Computed values

formula  space group  functional  remark  mean distance from the Pd site to its 12 nearest neighbours [Å]
B19′ TiPd  -  PBEsol  -  2.773
Pd2Pt2Al  C2/m  PBEsol  -  2.740
trigonal Pd₂Fe₇  P-31m  r2SCAN  doubtful: the cells may be in different spin or electronic states, so their differences needn't come from the stated change  2.657